Calculated properties

* Na2HgGeSSe3 in Cm: HSE06 formation energy -0.69 eV per atom
* vanadium monoboride in Pnma: HISS (remark: without LO-TO splitting) top zone-centre optical mode 826 cm^-1
* BaGaSi in P-6m2, on the lattice of BaCuSi: PBEsol (ρλ)_ab 15.52 10⁻¹⁶ Ω m², c-axis resistivity–mean free path product 45.13 10⁻¹⁶ Ω m²
* CsSnTe3 in P-1: r2SCAN formation energy -0.60 eV per atom